Mg₆MnO₈V (P4/mmm) | r²SCAN+U | root-mean-square displacement of Mg along one axis at 298 K 0.066 Å | root-mean-square displacement of Mn along one axis at 298 K 0.064 Å | root-mean-square displacement of V along one axis at 298 K 0.055 Å | root-mean-square displacement of O along one axis at 298 K 0.066 Å